Computed values

Lu3Ga3Cr2O12 (Ia-3d) by r²SCAN+U -> mass per unit volume 7.58 g/cm³, E_compound − E_competing phases -13 meV per atom
tetragonal Ca1 Ir2 P2 (#139) by DFT-r2SCAN -> E_form -0.85 eV atom⁻¹